Simulation summary

## molybdenum (Im-3m), substitutional-interstitial Ag-O pair (Ag on the Mo site), supercell size: 108 sites
r2SCAN meta-GGA results
remark: not checked against measurements; the interaction reaches far, so further shells and periodic images may matter; only an order of magnitude, with no vibrational entropy
equilibrium log₁₀[c_pair/(c_1 c_2)] in dilute solution at 100 °C (c_1 and c_2 for unpaired atoms, all concentrations per host atom): 9.0
equilibrium log₁₀[c_pair/(c_1 c_2)] in dilute solution at 400 °C (c_1 and c_2 for unpaired atoms, all concentrations per host atom): 5.3

## Ru (P63/mmc), W-H pair (W on Ru's site and interstitial H), 96-site supercell
r2SCAN meta-GGA results
remark: not checked against measurements; only an order of magnitude, with no vibrational entropy
equilibrium log₁₀[c_pair/(c_1 c_2)] in dilute solution at 100 °C (c_1 and c_2 for unpaired atoms, all concentrations per host atom): 1.5
equilibrium log₁₀[c_pair/(c_1 c_2)] in dilute solution at 400 °C (c_1 and c_2 for unpaired atoms, all concentrations per host atom): 1.4